First-principles data

When CaTa2O6 [#38] is calculated with r²SCAN, the modulus of rigidity is 87.3 GPa and the tensile modulus is 229 GPa.
We ran RPBE on the (0001) surface of Co3Pt7Ga2 [P-3m1] (slab: large) and found that its DFT-RPBE adsorption energy E_ads of O is 1.63 eV.
We ran PET-MAD, on structures that it relaxed and DFT didn't on a (211)-oriented YRu4Ge2 surface [#136] (remark: on (211), next to Ru and Y) and found that its energy barrier for dissociating gaseous N2 on the surface from a machine learning force field (MLFF), with structures optimised by the same model is 0.13 eV, its energy barrier for N2(ads) dissociation from a machine learning force field (MLFF), with structures optimised by the same model is 1.21 eV, its MLIP transition-state energy for N2 dissociation on MLIP-relaxed structures is 0.13 eV and its machine-learned force field (MLFF) energy of side-by-side N2 dissociation products at MLFF-optimized geometries is -1.84 eV.
When Th2ZrN3 [#164] is calculated with r²SCAN, the formation energy is -1.74 eV/atom.